{"formula": "ThPuP2", "sg": "R-3m", "xc": "r²SCAN", "interband ε2 (3 eV)": 7.9, "interband ε2 (5 eV)": 9.5}
{"formula": "Cu₄PtLa", "sg": "#216", "xc": "r²SCAN", "interband ε2 (3 eV)": 13, "interband ε2 (5 eV)": 11}
{"formula": "LiPbMnCl6", "sg": "P-31c", "xc": "r²SCAN+U", "states at the Fermi level [per eV per atom]": 0.38}
{"formula": "IrAgSr₂O₆", "sg": "#2", "xc": "r²SCAN", "largest spin moment within a sphere [μB]": 1.00}
{"formula": "In₃CsCl₈", "sg": "#164", "xc": "r²SCAN+rVV10", "hole mass (in the ab plane) [m_e]": 4.0, "hole mass (along c) [m_e]": 24}
{"formula": "GdAgCs₂Cl₆", "sg": "#225", "xc": "r²SCAN+rVV10", "other spins edge below the valence band top [eV]": 0.05, "other spins edge above the conduction band bottom [eV]": 1.05}
{"formula": "C₅H₁₁NO₅S", "sg": "#2", "xc": "r²SCAN+rVV10", "quadrupole coupling size (S) [MHz]": 10.0, "highest NQR line (S) [MHz]": 5.17}
{"formula": "Sn₂AuSe", "sg": "#166", "xc": "r²SCAN+rVV10", "wavelength (dip in reflectance) [nm]": 610, "reflectance (dip in reflectance) [%]": 70}